DFT results

ScAgSe2 in #164, (10-10) in-plane biaxial strain of +2.25%, no out-of-plane cell relaxation by DFT (PBEsol) (remark: doubtful) → average electron effective mass 0.46 mₑ
C2H6Te2 in #19 by r²SCAN+D3(BJ) → average electron effective mass 0.99 mₑ